| crystal | system | functional | remark | quadrupole coupling C_Q of ¹⁷O [MHz] | field-gradient asymmetry η |
|---|---|---|---|---|---|
| amorphous InGaZnO4 quenched at 270 K/ps | O atom (bonded to 1 In and 2 Ga; 2.75 Å from the defect) at an O vacancy (charge 0; the missing O was bonded to 2 In and 1 Zn; nearest metals Zn at 1.7 Å, In at 1.8 Å, In at 2.3 Å, Ga at 3.2 Å and Ga at 3.2 Å) | r2SCAN | such values missed their lab check; a learned potential made the glass; the sign means little, as η is near 1 | 4.52 | 0.91 |